Simulation summary

Calculations on GeBi4Te7 in P-3m1, trigonal (+2.4% uniaxial strain along [11-20]) with rev-vdW-DF2 yield a mean ε_trans of -0.772 %.

Calculations on WMo3SeTe7 in P3m1, trigonal (-1.5% uniaxial strain along [11-20]) with rev-vdW-DF2 yield a mean ε_trans of 0.291 %.

Calculations on A-type Gd2O3 (+2.4% uniaxial strain along [0001]) with DFT (PBE) yield a mean ε_trans of -0.577 %.

Calculations on YScAlN3 in P3m1, trigonal (-1.2% uniaxial strain along [1-100]) with DFT-LDA yield a mean ε_trans of 0.315 %.